First-principles data

## As3 Cs1 O8 [C2/c]
HSE06 results
electronic permittivity: 2.94
refractive index: 1.71
birefringence: 0.043
reflectance below the gap: 0.069
electronic polarisability: 16.6 Å³ per formula unit